First-principles data

monoclinic Ta2W3S5Se5 in Cm, substitutional Te on the Se site (site 1 of 5), 1 in 15
functional: TM
density of states within about 0.4 eV of the Fermi energy: 0.255 states/eV per atom

tetragonal Ti2CO in I4_1/amd, substitutional P on the C site, 1 in 8
functional: OFR2
density of states within about 0.4 eV of the Fermi energy: 0.410 states/eV per atom

V2Pd in Fd-3m, neutral N interstitial, 24-atom cell
functional: r2SCAN+D3(BJ)+SOC
density of states within about 0.4 eV of the Fermi energy: 0.845 states/eV per atom

Zr6Ti12O in R-3m, neutral Ti vacancy (13-fold site), 38-atom cell
functional: hybrid DFT (HSE06)
density of states within about 0.4 eV of the Fermi energy: 0.684 states/eV per atom